DFT results

Formula; Symmetry; Theory; Width of hyperbolic range [eV]; Mean interband ε2 from 800 to 2500 nm
Ba-Sr-Ca-Ag compound BaSr2CaAg; No. 123; r²SCAN; 0.00; 26